DFT results

NaScZn₄N₄ in P2/m, (100) surface plane, 5.8 Å film; r2SCAN+D3(BJ); valence band maximum below the vacuum level 3.68 eV